* orthorhombic Ni1 Si1 in Pnma, interstitial Fe diffusion, lattice parameters b < a < c: optB86b-vdW on r2SCAN geometries (remark: not checked against measurements) diffusion barrier along [010] 2.54 eV, in-plane migration barrier, (100) plane 2.68 eV, E_m (3D) 3.28 eV, E_sol of Fe at the highest saddle point (μ_Fe = E_bulk) 3.24 eV, relative energy of the true interstitial configuration, referenced to the most stable configuration with the atom on a host site 0.88 eV, activation energy for migration as a true interstitial, with no stop on a host atom's site 2.41 eV